Computed values

cyclo[CH(SiH)CHCHCHCH] adsorbed on Si-terminated IrSi(011) (axes b < a < c) was studied in r2SCAN+rVV10//rev-vdW-DF2 (remark: the same calculation in rev-vdW-DF2 missed its lab check), where its ΔE_form with SiH₄, CH₄ and H₂ gases as the energy reference equals 3.97 eV.
interstitial fluorine in amorphous InGaZnO₄ quenched at 3 K/ps (at a site where it rests at charge -1 as a fluoride ion, with F bonded to Zn at 2.09 Å, Ga at 2.13 Å, In at 2.32 Å, Fermi level at the conduction band minimum, against ½F2) was studied in DD-PBE0 (remark: a learned potential made the glass; not checked against measurements; one site in one model), where its defect formation energy, q = -1 equals -3.42 eV.
Within optB88-vdW//rev-vdW-DF2, SiBr/MoSi₂(110) (tetragonal phase, Mo/Si-terminated) (remark: the same calculation in rev-vdW-DF2 missed its lab check; some starts fell apart, so it may be short-lived) is found to have a ΔE_form with SiH₄, HBr and H₂ gases as the energy reference of -1.67 eV.
Within optB88-vdW//rev-vdW-DF2, adsorbed CH₃CHOH on Ir(111) (remark: the same calculation in rev-vdW-DF2 missed its lab check) is found to have a ΔE_form with CH₄, H₂O and H₂ gases as the energy reference of 1.12 eV.
Within RPBE//rev-vdW-DF2, atomic B adsorbate/NiAl(110) (mixed Al/Ni termination) (remark: the same calculation in rev-vdW-DF2 missed its lab check) is found to have a formation energy w.r.t. BH₃(g) + H₂(g) of -0.07 eV.
atomic H on O-precovered Mo(110) (15.2 O/nm²) (periodic surface cell of 1.12 square nanometres) was studied in rev-vdW-DF2 (remark: this method missed its lab check on clean surfaces; the surface itself rearranges), where its E_form (ref. H₂(g)) equals 0.18 eV and its shift in adsorption energy vs. the clean surface (positive if weaker) equals 0.89 eV.
Within r2SCAN+rVV10//rev-vdW-DF2, adsorbed CCH₂CH₂CCCH₂CHC on Ru(0001) (remark: the same calculation in rev-vdW-DF2 missed its lab check) is found to have a formation energy w.r.t. CH₄(g) + H₂(g) of 6.91 eV.
adsorbed Zn(C₂H₅) on Co(0001) was studied in r2SCAN+rVV10//rev-vdW-DF2 (remark: the same calculation in rev-vdW-DF2 missed its lab check), where its ΔE_f (vs. Zn(s), CH₄(g), H₂(g)) equals 0.95 eV.
Within RPBE//rev-vdW-DF2, adsorbed CH on Rh(111) with preadsorbed N at 4.0 atoms/nm² (periodic surface cell of 1.01 square nanometres) (remark: the same calculation in rev-vdW-DF2 missed its lab check on clean surfaces) is found to have a formation energy w.r.t. CH₄(g) + H₂(g) of 1.29 eV and a shift in adsorption energy vs. the clean surface (positive if weaker) of 0.27 eV.
Within r2SCAN+rVV10//rev-vdW-DF2, Mo(CO) on β-Mo₂N(001) with both Mo and N atoms in the terminating layer (remark: the same calculation in rev-vdW-DF2 missed its lab check) is found to have a formation energy taking Mo(s), CH₄(g), H₂O(g) and H₂(g) as the reference states of 2.88 eV.
Al(C2H5)2Cp adsorbed on Al-terminated Al3Ti(110) was studied in RPBE//rev-vdW-DF2 (remark: the same calculation in rev-vdW-DF2 missed its lab check), where its formation energy (against Al(C2H5)2Cp(g)) equals 0.31 eV and its ΔE_f (vs. Al(s), CH₄(g), H₂(g)) equals 10.05 eV.
Within r2SCAN+rVV10//rev-vdW-DF2, CH3CCHCCH2 adsorbed on Al-terminated θ-CuAl2(001) precovered with 10.9 O per nm² (1.46 nm² cell) (remark: the same calculation in rev-vdW-DF2 missed its lab check on clean surfaces; the surface itself rearranges; the layer rearranges into a higher form than its reference, and a lower one may exist; the layer has a lower arrangement that the search missed; may include a further rebuilding of the surface) is found to have a formation energy w.r.t. CH₄(g) + H₂(g) of 4.68 eV and a shift in adsorption energy vs. the clean surface (positive if weaker) of -0.45 eV.
SiICH3 adsorbed on Si-terminated C54-TiSi2(111) was studied in r2SCAN+rVV10//rev-vdW-DF2 (remark: the same calculation in rev-vdW-DF2 missed its lab check), where its formation energy referenced to gas-phase CH₄, SiH₄, HI and H₂ equals -1.17 eV.
an O vacancy near the interface of amorphous HfO2 on amorphous Al2O3 (5.1 Å into the amorphous Al2O3 from interface 2, at a site bonded to 3 Al, Fermi level at the VBM of amorphous HfO2, against O2 molecules) was studied in HSE06 (remark: one site in one model; not checked against measurements), where its formation energy (q = 0) equals 6.13 eV.
Within HSE06 (relaxed in HSE06), an O₂_i molecule in a-In-Ga-Zn-O at an In:Ga:Zn atomic ratio of 4:1:1 (at the edge of a void, where it stays an S = 1 O₂ molecule at net charge 0, neither O attached to a metal, electron chemical potential at the CBM, O₂ gas reservoir) (remark: a learned potential made the glass; not checked against measurements, and a related check on crystals missed; without dispersion; one site in one model) is found to have a defect formation energy, q = 0 of 0.62 eV, a defect formation energy, q = -1 of 0.05 eV and a defect formation energy, q = -2 of 0.17 eV.
Within r2SCAN+rVV10//rev-vdW-DF2, AlH(N(CH₃)₃)(ads) on Cu(111) (remark: the same calculation in rev-vdW-DF2 missed its lab check; some starts fell apart, so it may be short-lived) is found to have a formation energy taking Al(s), CH₄(g), NH₃(g) and H₂(g) as the reference states of 1.46 eV.
Within r2SCAN+rVV10//rev-vdW-DF2, adsorbed CH₃CH₂CH on Pt(111) (remark: the same calculation in rev-vdW-DF2 missed its lab check) is found to have a formation energy w.r.t. CH₄(g) + H₂(g) of 1.71 eV.
Within r²SCAN, N-doped amorphous In-Ga-O (one N_O, In:Ga = 1:5) (relative to half a molecule each of N₂ and O₂, electron chemical potential at the CBM, O site originally bonded to Ga at 1.83, 1.95 and 1.95 Å) (remark: a learned potential made the glass; not checked against measurements, and a related check on crystals missed; one site in one model) is found to have a defect formation energy, q = +1 of 5.40 eV and a defect formation energy, q = -1 of 4.31 eV.
Sc(CH3C(O)CHC(CH2)O)(acac)2 adsorbed on Sc/Si-terminated ScSi(010) (axes c < a < b) (acac: acetylacetonate) was studied in RPBE//rev-vdW-DF2 (remark: the same calculation in rev-vdW-DF2 missed its lab check; the program warned about an electronic state), where its formation energy taking Sc(s), CH₄(g), H₂O(g) and H₂(g) as the reference states equals 10.87 eV.
ring-C6 adsorbed on Ni-terminated δ-Ni2Si(100) (axes b < a < c) (ring-C6: a ring of bare carbon atoms) was studied in rev-vdW-DF2 (remark: this method missed its lab check), where its formation energy w.r.t. CH₄(g) + H₂(g) equals 12.84 eV.
N vacancy close to the Si(001)/Si₃N₄ interface (0.5 Å into the Si from interface 2, at a site bonded to 3 Si, Fermi level at the VBM of Si, against N2 molecules) was studied in HISS (remark: one site in one model; not checked against measurements), where its formation energy (q = +1) equals 3.67 eV.
CH₃C(CH)O(ads) on NiSi(111) with Ni/Si termination was studied in RPBE//rev-vdW-DF2 (remark: the same calculation in rev-vdW-DF2 missed its lab check), where its ΔE_form with CH₄, H₂O and H₂ gases as the energy reference equals 2.78 eV.
O vacancy close to the Ge(001)/GeO₂ interface (4.9 Å into the a-GeO₂ layer from interface 2, bonded to 2 Ge, E_F at E_V(Ge), reference: O₂ molecules) was studied in r²SCAN (remark: one site in one model; not checked against measurements), where its formation energy (q = 0) equals 3.34 eV, its formation energy (q = -1) equals 4.22 eV and its formation energy (q = -2) equals 4.29 eV.
an interstitial H2O (molecular or as 2 OH) in a-In-Ga-Zn-O with In:Ga:Zn = 5:1:6 (at a site beside a void where it rests at charge 0 as two hydroxyls, with O bonded to Zn at 2.01 Å, Zn at 2.18 Å, In at 2.21 Å, and O bonded to Ga at 2.04 Å, In at 2.35 Å, Zn at 2.38 Å, Fermi level at the conduction band minimum, against water vapour) was studied in HSE06 (remark: a learned potential made the glass; not checked against measurements, and a related check on crystals missed; without dispersion; one site in one model; includes a lasting rearrangement of the glass), where its defect formation energy, q = 0 equals -0.72 eV.